rhombohedral In2GaAlSe6 in R3, +1% uniaxial strain along [0001] | CHGNet 0.3.0 (machine-learned potential) | E_strained − E_unstrained 0.203 meV atom⁻¹ | stress along the uniaxial loading direction (positive for tension) 0.261 GPa
trigonal Bi2TeSe in P3m1, -4.5% uniaxial strain along [1-100], other dimensions held | PBE+D3(BJ) | E_strained − E_unstrained 17.50 meV atom⁻¹ | stress along the uniaxial loading direction (positive for tension) -4.144 GPa
SrHfTe6, 2D slab, +1% biaxial strain in its plane | MACE-MPA-0 (machine-learned potential) | E_strained − E_unstrained 2.091 meV atom⁻¹ | mean in-plane stress (σxx + σyy)/2 (negative in compression) 1.376 N/m
AuHgPbP2 in Cm, -2.4% uniaxial strain along [001] | PET-OMat-S (machine-learned potential) | E_strained − E_unstrained 1.329 meV atom⁻¹ | stress along the uniaxial loading direction (positive for tension) -0.735 GPa
In3P2As in P3m1, -2% biaxial strain in the (0001) plane | PBE+D3 | E_strained − E_unstrained 8.865 meV atom⁻¹ | average in-plane stress (σxx + σyy)/2 (tensile > 0) -2.699 GPa
monoclinic ZrCl4 (zirconium chloride) in P2/c, -3% uniaxial strain along [100] | PBE+D3(BJ) | E_strained − E_unstrained 1.276 meV atom⁻¹ | stress along the uniaxial loading direction (positive for tension) -0.400 GPa
cubic zinc telluride, +0.8% biaxial strain in the (001) plane | PET-OMAD-S (machine-learned potential) | E_strained − E_unstrained 0.684 meV atom⁻¹ | average in-plane stress (σxx + σyy)/2 (tensile > 0) 0.491 GPa
tetragonal Sr3TiRuO7 in I4mm, -1.5% biaxial strain in the (110) plane | SevenNet-l3i5 (machine-learned potential) | E_strained − E_unstrained 4.798 meV atom⁻¹ | average in-plane stress (σxx + σyy)/2 (tensile > 0) -3.913 GPa
trigonal Zn2SSe in P3m1, +0.75% biaxial strain in the (0001) plane | Stillinger-Weber (force field) | E_strained − E_unstrained 1.001 meV atom⁻¹ | average in-plane stress (σxx + σyy)/2 (tensile > 0) 1.008 GPa
hexagonal La2Ni8AlGa in P-6m2, +2.25% shear strain between [1-100] and [0001] | PET-OMat-S (machine-learned potential) | E_strained − E_unstrained 1.282 meV atom⁻¹ | shearing stress 1.216 GPa
WMoS4, sheet, +1.6% uniaxial strain along a shortest lattice vector | PET-OMat-S+D3(BJ) (machine-learned potential) | E_strained − E_unstrained 2.788 meV atom⁻¹ | uniaxial stress (tension positive) 1.891 N/m
rhombohedral PbBi2SnO6 in R3, +2% biaxial strain in the (10-10) plane, other dimensions held | MACE-MPA-0 (machine-learned potential) | E_strained − E_unstrained 5.329 meV atom⁻¹ | average in-plane stress (σxx + σyy)/2 (tensile > 0) 2.357 GPa